DFT results

According to r²SCAN on HSE06 geometries, the N(O)–F(O) complex in m-ZrO2 (charge +1, spin 1/2, on the O site with 3 Zr at a mean 2.09 Å and the O site with 3 Zr at a mean 2.09 Å, about C1 symmetry, nucleus: F with 3 Zr at 2.17 to 2.35 Å, part of the defect, 2.6 Å from the atom with the most spin) (remark: this charge is never the stable one) has an integrated spin magnetization in the atom's Voronoi volume of -0.001 electrons.
At the harmonic transition-state theory on r²SCAN+rVV10//rev-vdW-DF2 level, the elementary step C2H6* + * → C2H5* + H* on W(110) (remark: the same calculation in rev-vdW-DF2 missed its lab check on barriers) shows a log10 of the forward rate constant in s⁻¹ at 200 °C of 6.6, a log10 of the forward rate constant in s⁻¹ at 300 °C of 7.5, a log10 of the forward rate constant in s⁻¹ at 400 °C of 8.1, a log₁₀(k_−1/s⁻¹), reverse step, per site with θ = 1 for each reacting adsorbate, T = 300 °C of -1.0 and a log10 of the reactive sticking probability at 300 °C of -4.0.
According to DFT-HSE06, the Li(Al)–Hf(Al) complex in w-AlN (charge +1, spin 1, about Cs symmetry, nucleus: N with 4 Al at 1.87 to 1.90 Å, 2.91 Å from the atom with the most spin, mean of 2 alike) has a smallest-magnitude principal value of the ¹⁴N hyperfine tensor of 0.27 MHz, an intermediate-magnitude principal value of the ¹⁴N hyperfine tensor of 0.28 MHz, an A(¹⁴N) principal value (largest in magnitude) of 4.35 MHz and a core spin-polarisation contribution to the ¹⁴N Fermi contact term of -1.26 MHz.
At the DFT-r2SCAN level, an In atom (bonded to 4 O; to 6 O without the defect; 3.30 Å from the defect) at interstitial H (charge -1; as a hydroxyl; nearest metals Ga at 2.5 Å, In at 2.6 Å, Ga at 2.8 Å, In at 2.9 Å and Ga at 2.9 Å) in amorphous In-Ga oxide (In:Ga = 1:2) (remark: such values missed their lab check, which had only other elements; a learned potential made the glass; metals trap two of the electrons, and in HSE06 such forms are almost never as stable as charge +1; includes a lasting rearrangement of the glass) shows a ¹¹⁵In quadrupolar coupling constant C_Q of -335 MHz and a quadrupolar asymmetry parameter ηQ of 0.40.
According to RPBE ΔSCF on r²SCAN+rVV10 geometries, a C atom (in C10H9Ru; bonded to H, 2 C and Ru; one of 9 alike) of the adsorbed product of the step RuCp2 → C10H9Ru* + H* (RuCp2 dissociates at a C-H bond of a ring) on p(2×2)-O/Pt(111) (0.25 ML, fcc hollow) (adsorbate coverage of 0.94 per nm²) (remark: not checked against measurements; the program warned about the relaxation's electronic state; the product may have lower forms) has a C 1s core-level shift relative to C bonded to H, 2 C and Ru in gas-phase RuCp2 (adsorbate-free surface's work function added) of 0.44 eV.
At the DFT-r2SCAN level, the point defect Cu(Mg) in MgO in Fm-3m (net magnetization 1 μB (q = 0), 0 μB (q = -1)) (remark: such values missed their lab check) shows a photoluminescence linewidth at 0 K for recombination of a conduction-band electron with the defect in charge state 0 of 0.71 eV and a spectral width of the emission at T = 0 K (h⁺ capture, initial q = -1) of 0.69 eV.
According to HSE06+D3(BJ), an O vacancy near the interface between amorphous SiO2 and monolayer MoS2, SiO2 on top (7.3 Å deep in amorphous SiO2 from interface 2, site coordinated to 2 Si, EF = 0 measured from the VBM of 1L MoS2, molecular O2 reference) (remark: one site in one model; not converged with the cell's size; not checked against measurements) has a formation energy, charge state +2 of 5.60 eV.
According to RPBE + harmonic transition-state theory on rescaled rev-vdW-DF2 geometries and vibrations, outward hopping of atomic N at the Rh(100) facet (adsorbate density 10.4 N nm⁻² (6/cell), subsurface-to-surface path of the weakest-bound atom between its lowest-energy sites, initial depth up to 2.15 Å, remaining adsorbates on the surface) (remark: not checked against measurements; a whole plane shifted sideways, so it may depend on the slab's size; metastable, as a structure with one of the layer's atoms under the surface lies lower; a lower route may have been missed) has a log₁₀(k/s⁻¹) at 200 °C of 9.6, a log₁₀(k/s⁻¹) at 300 °C of 10.2 and a log₁₀(k/s⁻¹) at 400 °C of 10.7.
According to r²SCAN+rVV10, Ag(111) slab, initially bare, with S surface coverage of 10.4 atoms per square nanometre (in-plane supercell area: 0.86 nm2) (remark: a rebuilt layer, which a real surface needn't reach; from a provisional projection) has an ICOHP_avg(S–Ag) for introduced S bound to 6 Ag (the highest of them more than 0.6 Å above that S) of -1.10 eV and a mean S–Ag bond index ICOBI for added S located more than 0.6 Å below the topmost of its 6 bonded Ag of 0.18.
At the ωB97M-V/SMD//B3LYP-D4 level, the first transition state in the aqueous oxidation of the Si-H bond of Si(OH)3-H by H2O2 with HF (3 further explicit waters, etchant at 1 mol/L, its parts already together, multistep oxidation; at this point: Si-O forms and H transfer) shows a Wiberg bond index of the Si–H bond to the leaving group of 0.82, a central Si atomic charge (IAO) of 1.64 e, an IAO charge on the leaving H of -0.23 e and a WBI of the forming Si–O bond of 0.37.
At the r²SCAN + T-matrix and Boltzmann transport level, the point defect Ca(C) in 4H-SiC (4H crystal, +2 charged defects at 1E20 cm^-3, Ca relaxes away from the C h-site, no scattering by free electrons or holes) (remark: this method missed its lab check on dopants that give free carriers; the defect's scattering is probably a little low; rough, as its electronic state depends on the k-points) shows an average inverse relaxation time for phonon-defect scattering at 2 THz (force-constant change ΔK only) of 0.85 ns⁻¹, an average inverse relaxation time for phonon-defect scattering at 3 THz (force-constant change ΔK only) of 6.8 ns⁻¹, an average inverse relaxation time for phonon-defect scattering at 4 THz (force-constant change ΔK only) of 65 ns⁻¹, an average inverse relaxation time for phonon-defect scattering at 6 THz (force-constant change ΔK only) of 200 ns⁻¹, an average inverse relaxation time for phonon-defect scattering at 8 THz (force-constant change ΔK only) of 180 ns⁻¹ and an average inverse relaxation time for phonon-defect scattering at 12 THz (force-constant change ΔK only) of 160 ns⁻¹.
At the DFT-HSE06 level, the Va(N)–Si(B) complex in BN in F-43m (charge 0, spin 1, about C3v symmetry, nucleus: N with 4 B at 1.56 to 1.58 Å, 3.39 Å from the atom with the most spin, mean of 3 alike) shows a smallest-magnitude principal value of the ¹⁴N hyperfine tensor of -0.11 MHz, an intermediate-magnitude principal value of the ¹⁴N hyperfine tensor of -1.19 MHz, an A(¹⁴N) principal value (largest in magnitude) of -1.31 MHz and a core spin-polarisation contribution to the ¹⁴N Fermi contact term of -0.05 MHz.